Calculated properties

Crystal  Case  Method  Remark  Result
inward diffusion of B at the Si-terminated MnP-type RhSi(011) surface  axes b < a < c, 1.3 B atoms/nm², from its most stable site on the surface to that up to 2.15 Å deep  rev-vdW-DF2 + harmonic transition-state theory  not checked against measurements  decimal logarithm of the rate constant k in reciprocal seconds at 200 °C 5.5; decimal logarithm of the rate constant k in reciprocal seconds at 300 °C 6.7; decimal logarithm of the rate constant k in reciprocal seconds at 400 °C 7.6
inward diffusion of N at the Rh(100) surface  the most weakly bound atom of an adsorbed layer of 10.4 N atoms/nm² (6 per cell), with the others left on the surface, from its most stable site up to 2.15 Å deep to that 2.15 to 4.3 Å deep  rev-vdW-DF2 + harmonic transition-state theory  not checked against measurements; a whole plane shifted sideways, so it may depend on the slab's size; metastable, as a structure with one of the layer's atoms under the surface lies lower  decimal logarithm of the rate constant k in reciprocal seconds at 200 °C 4.5; decimal logarithm of the rate constant k in reciprocal seconds at 300 °C 6.0; decimal logarithm of the rate constant k in reciprocal seconds at 400 °C 7.0
inward diffusion of N at the stepped Mo(321) surface  the most weakly bound atom of an adsorbed layer of 5.4 N atoms/nm² (3 per cell), with the others left on the surface, from its most stable site up to 2.15 Å deep to that 2.15 to 4.3 Å deep  BEEF-vdW + harmonic transition-state theory on rescaled rev-vdW-DF2 geometries and vibrations  not checked against measurements  decimal logarithm of the rate constant k in reciprocal seconds at 200 °C -3.6; decimal logarithm of the rate constant k in reciprocal seconds at 300 °C -0.7; decimal logarithm of the rate constant k in reciprocal seconds at 400 °C 1.3
inward diffusion of B at the Cu(100) surface  1.7 B atoms/nm², from its most stable site up to 2.15 Å deep to that 2.15 to 4.3 Å deep  RPBE + harmonic transition-state theory on rescaled rev-vdW-DF2 geometries and vibrations  not checked against measurements; a host atom moved far off its site; metastable, as a structure with a displaced host atom lies lower; a whole plane shifted sideways, so it may depend on the slab's size  decimal logarithm of the rate constant k in reciprocal seconds at 200 °C 4.7; decimal logarithm of the rate constant k in reciprocal seconds at 300 °C 6.1; decimal logarithm of the rate constant k in reciprocal seconds at 400 °C 7.1
glassy InGaZnO$_{4}$  reaction Zn-O + NH3 → Zn-NH2 + H-O of one molecule with one Zn-O bond, at one 1.97 Å bond picked as typical, with the attacked Zn bonded to 5 O, and the leaving O to 1 Ga, 1 Zn and 1 In at angles of 99° and 126° to the bond  transition-state theory on r²SCAN+rVV10  not checked against measurements; a learned potential made the glass; other bonds change too; the search is unsure in glasses with a metal; includes the molecule's move from another atom, where it may react more easily; the attacked bond doesn't fully break; no tunnelling or back reaction  log10 of the reaction rate constant k in s⁻¹ at 400 °C, starting from the molecular precursor state beside the bond 4.3; log10 of the reaction rate constant k in s⁻¹ at 900 °C, starting from the molecular precursor state beside the bond 8.2
glassy Nb$_{2}$O$_{5}$  reaction Nb-O + H2S → Nb-SH + H-O of one molecule with one Nb-O bond, at one 3.39 Å bond picked for a low transition state, with the attacked Nb bonded to 5 O, and the leaving O to 2 Nb at angles of 113° and 134° to the bond  transition-state theory on r²SCAN+rVV10  not checked against measurements; a learned potential made the glass; other bonds change too; may be several orders of magnitude too high; the search is unsure in glasses with a metal; rough, as the saddle's unstable mode wasn't resolved; the attacked bond doesn't fully break; a higher saddle may lie on the way; no tunnelling or back reaction  log10 of the reaction rate constant k in s⁻¹ at 25 °C, starting from the molecular precursor state beside the bond 9.8
inward migration of fluorine at the Si/Ti-terminated (210) surface of TiSi  axes b < c < a, 1.0 F atoms/nm², from its most stable site up to 2.15 Å deep to that 2.15 to 4.3 Å deep  BEEF-vdW + harmonic transition-state theory on rescaled rev-vdW-DF2 geometries and vibrations  not checked against measurements; a host atom moved far off its site; the saddle leads to a state with a displaced host atom  decimal logarithm of the rate constant k in reciprocal seconds at 200 °C 0.7; decimal logarithm of the rate constant k in reciprocal seconds at 300 °C 2.8; decimal logarithm of the rate constant k in reciprocal seconds at 400 °C 4.3
inward migration of nitrogen at the Si/Ti-terminated (0001) surface of Ti$_{5}$Si$_{3}$  the most weakly bound atom of an adsorbed layer of 4.2 N atoms/nm² (2 per cell), with the others left on the surface, from its most stable site up to 2.15 Å deep to that 2.15 to 4.3 Å deep  RPBE + harmonic transition-state theory on rescaled rev-vdW-DF2 geometries and vibrations  not checked against measurements  decimal logarithm of the rate constant k in reciprocal seconds at 200 °C -13.4; decimal logarithm of the rate constant k in reciprocal seconds at 300 °C -8.8; decimal logarithm of the rate constant k in reciprocal seconds at 400 °C -5.5
bulkward diffusion of O at C54-phase TiSi$_{2}$(131) (Si/Ti termination)  axes a < b < c, the most weakly bound atom of an adsorbed layer of 5.4 O atoms/nm² (4 per cell), with the others left on the surface, from its most stable site on the surface to that up to 2.15 Å deep  RPBE + harmonic transition-state theory on rescaled rev-vdW-DF2 geometries and vibrations  not checked against measurements; a lower route may have been missed; the saddle leads to a state with another adatom moved  decimal logarithm of the rate constant k in reciprocal seconds at 200 °C -7.8; decimal logarithm of the rate constant k in reciprocal seconds at 300 °C -4.2; decimal logarithm of the rate constant k in reciprocal seconds at 400 °C -1.6
C out-diffusion at the Al-terminated γ-TiAl(110) surface  indices of the four-atom cell, 1.5 C atoms/nm², from its most stable site up to 2.15 Å deep to that on the surface  BEEF-vdW + harmonic transition-state theory on rescaled rev-vdW-DF2 geometries and vibrations  not checked against measurements  decimal logarithm of the rate constant k in reciprocal seconds at 200 °C -10.0; decimal logarithm of the rate constant k in reciprocal seconds at 300 °C -6.0; decimal logarithm of the rate constant k in reciprocal seconds at 400 °C -3.1
glassy Hf$_{2}$Si$_{2}$O$_{5}$N$_{2}$  reaction Si-N + H2 → Si-H + H-N of one molecule with one Si-N bond, at one 1.71 Å bond picked for a low transition state, with the attacked Si bonded to 2 O and 2 N, and the leaving N to 1 Si and 3 Hf at angles of 84°, 123° and 134° to the bond  transition-state theory on r²SCAN+rVV10  not checked against measurements; a learned potential made the glass; other bonds change too; may be several orders of magnitude too high; the search is unsure in glasses with a metal; rough, as the saddle's unstable mode wasn't resolved; the attacked bond doesn't fully break; a higher saddle may lie on the way; no tunnelling or back reaction  log10 of the reaction rate constant k in s⁻¹ at 25 °C, starting from the molecular precursor state beside the bond -9.5; base-10 logarithm of the per-bond reaction rate in s⁻¹ under equilibrium with the gas phase (p = 1 bar, T = 25 °C) -18.2